Crystal & Symmetry & Method & Remark & Volume [Å3/atom] \\
\hline
Na2Pt3Se4 & Fmmm, No. 69 & PET-OMat-S (machine-learned potential) & doubtful: it relaxed to a cell whose proportions differ from the given one's by over 8% & 23.6 \\